Within r2SCAN ΔSCF on r2SCAN+rVV10 geometries, a surface Ru atom (bonded to 9 Ru, and to 2 C of the adsorbate; 1.1 Å below the adsorbate-free surface's top heavy atom) beside intact adsorbed C2H4 on Ru(0001), with a quarter layer of O in hcp hollows (2×2) (coverage 0.99 per nm²) is found to have a Ru 3d5/2 core-level binding energy relative to EF (calibrated against one experimental peak) of 279.62 eV, a Ru 3d5/2 binding energy shift relative to the substrate peak of -0.38 eV, a Ru 3d5/2 CLS in the initial-state approximation, relative to the substrate peak of -0.40 eV and a Ru 3d5/2 core-level shift from the substrate line (final-state part only) of 0.02 eV.